Computed values

Within r2SCAN molecular dynamics, the N primary knock-on atom (PKA) in AlN (No. 186) (wurtzite structure, bonded to 4 Al, 192-atom cell at 0 K, kicked along [0.45 -1 0.55 0.56], 32° from pointing at a bonded neighbour, on a line that passes 1.0 Å from the Al atom 1.6 Å ahead) (remark: not checked against measurements; from the kinematics of one head-on collision with a free atom) is found to have a minimum H ion energy to give the threshold recoil (for any lasting damage) of 86.2 eV, a minimum He ion energy to give the threshold recoil (for any lasting damage) of 31.2 eV, a minimum B ion energy to give the threshold recoil (for any lasting damage) of 22.0 eV, a minimum F ion energy to give the threshold recoil (for any lasting damage) of 22.1 eV, a minimum Ar ion energy to give the threshold recoil (for any lasting damage) of 28.1 eV and a minimum As ion energy to give the threshold recoil (for any lasting damage) of 40.7 eV.